With r2SCAN+rVV10, we obtain for a film of Ag(100) on Ba₃P₂O₈(0001), coincidence cell 2 a d_min (film–substrate) of 3.01 Å and an interfacial dipole energy of 1.51 eV.
With r²SCAN, we obtain for CaTi on an a-ZrO₂ substrate (remark: a learned potential made the glass) a Φm of the separated electrode of 3.01 eV and an unrelaxed Wad of 3.90 J m-2.